First-principles data

3C-SiC, Ru atom occupying a Si lattice site, 3C polytype, charge +1, spin 1/2, about D2d symmetry, nucleus: Si with 4 C at 1.88 to 1.90 Å, 3.12 Å from the atom with the most spin, mean of 8 alike; HSE06 hybrid DFT (remark: the isotropic part lacks core polarization); isotropic ²⁹Si hyperfine coupling a: -6.44 MHz; axial ²⁹Si hyperfine coupling b (A∥ = a + 2b): -1.22 MHz